SrCu6F8 in R-3, rhombohedral by HSE06 hybrid DFT -> calculated band-gap energy 1.91 eV
AgZrBi2Te4 in P2/m, at 2 GPa by DFT (PBEsol) (remark: doubtful) -> D(E) averaged from about 0.2 eV below to about 0.2 eV above EF 0.506 states/eV per atom
TlGaF6 in R-3, rhombohedral, ε_biax = +3% in the (0001) plane by QSGW -> calculated band-gap energy 8.24 eV
C6H7FO3 in P1, triclinic, external pressure of 4 GPa by HSE06+BSE -> binding energy of the first direct exciton 2.041 eV, refractive index at 589 nm including excitonic effects 1.724
LiSeAsS in Cm, monoclinic by PET-OMat-S (machine-learned potential) -> formation energy -0.60 eV/atom
ordered Ba0.5Sr0.5Zr0.5Ti0.5O3 in F-43m, cubic by HSE06 hybrid DFT -> calculated band-gap energy 3.88 eV
Cd2HgZnTe4 in Cm by GLLB-SC -> average electron effective mass 0.05 m0
FeCuNi5 in Imm2, orthorhombic by EAM (force field) (remark: without LO-TO splitting) -> top zone-centre optical mode 303 cm^-1
MgHg2Zn3Se6 in Pmm2, orthorhombic by evGW0@r2SCAN -> calculated minimum direct energy gap 1.530 eV, median energy of optical transitions 5.945 eV
CoNi7 in Fm-3m, cubic by SevenNet-0 (machine-learned potential) -> K0 226 GPa
ordered In2.5Al0.5Sb0.5P3.5 in R3m, rhombohedral by r2SCAN meta-GGA -> D_calc 4.330 g cm⁻³, average nearest-neighbor distance ⟨dNN⟩ 2.522 angstrom, a-axis lattice constant 4.129 angstrom, length of lattice vector c 73.23 angstrom, Sb-site bond length averaged over the 4 nearest neighbours 2.743 angstrom
Nb3C2 in Cmcm by HSE06 hybrid DFT -> atomic volume 12.4 A^3/atom